Compound	System	Functional	Remark	Shortest Si–Co bond [Å]	Si-Co bond length (max) [Å]	d_min(Si–Si) [Å]	Upper end of the Si–Si bond-length range [Å]	Si(surface)-Cl(adsorbate) bond distance [Å]
pristine CoSi₂(111) terminated by a complete Si–Co–Si triple layer	surface Si atom (bonded to 3 Co and 2 Si, and to Cl of the adsorbate; level with the adsorbate-free surface's top heavy atom; one of 2 alike) beside reacted SiCl4 (split into Cl2Si (on Co) and 2 × Cl (on Co and Si)), areal coverage of 0.91 per square nanometer	r2SCAN+rVV10	other products may be lower	2.18	2.29	2.57	2.61	2.24